Calculated properties

H2BPO5 in P1
functional: r2SCAN+rVV10
atomic volume: 9.2 Å³/atom

(40-41) Be6 Cd1 H12 surface in R-3, no. 148, against: Si
functional: band alignment (HSE06, as a correction to r2SCAN+rVV10)
HSE06 electron injection barrier from silicon at the most stable face: 2.29 eV
HSE06 hole barrier Φ_h from Si at the lowest-energy surface: -0.19 eV
minimum band offset relative to silicon (HSE06): -0.19 eV

S23 Zn24 in Pm, no. 6, neutral Zn vacancy defect (VZn), Zn-rich
functional: DFT-LDA
defect formation energy: 0.65 eV

(001) Si2 Th1 Y1 surface in C2/c, no. 15
functional: r2SCAN meta-GGA
remark: on (001), next to Si, Th and Y
r2SCAN N2* dissociation barrier: 0.38 eV
final-state energy for N2 dissociation onto adjacent sites (r2SCAN): -3.02 eV

Pd16AlBi7 in I4mm
functional: r2SCAN meta-GGA
density ρ: 12.16 g/cm3
cohesion energy: 3.82 eV/atom
D(E_F): 0.376 per eV per atom

ordered Ge0.5Si0.5O2 in P3121, no. 152
functional: r2SCAN+rVV10, averaged at 300 K
⟨m_h*⟩: 8.66 m_0

ScReC2 in P63/mmc, (10-11) surface
functional: r2SCAN meta-GGA
specific surface energy: 2.97 J m-2

Ag2 Ga1 O3 in P63/mcm, no. 193
functional: r2SCAN meta-GGA
enthalpy of formation: -0.95 eV/atom

Ca1 Mn1 O2 in R-3m, no. 166
functional: r2SCAN meta-GGA
atomic volume: 12.2 Å³/atom

Cs2 Hf1 S4 Zn1 in Fddd, no. 70
functional: r2SCAN meta-GGA
shear modulus G: 8 GPa
modulus of elasticity: 20 GPa

NbTcO6 in P-421m
functional: r2SCAN+rVV10
density ρ: 4.98 g/cm3
energy above the lowest-energy combination of other phases: 18 meV per atom
cohesion energy: 5.86 eV/atom

Cu2 Li1 P1 Se4 in I-4, no. 82
functional: the study of doping limits (r2SCAN, against HSE06's band edges)
n-type dopability limit below the conduction-band minimum (CBM): 0.75 eV

Mg2Ir2Al in I4/mmm
functional: r2SCAN meta-GGA
bulk modulus K: 108 GPa

Cu15Sc7Ir8O30 in C2/m
functional: HSE06 hybrid DFT
atomic volume: 12.3 Å³/atom

(100) Cd1 Li1 Na1 Si1 Te4 surface in I-4, no. 82
functional: r2SCAN+rVV10
specific surface energy: 0.39 J m-2

Mg3 Se5 Sr2 in P2/m, no. 10
functional: r2SCAN+rVV10
density ρ: 3.82 g/cm3
energy above the lowest-energy combination of other phases: 78 meV per atom
cohesion energy: 4.05 eV/atom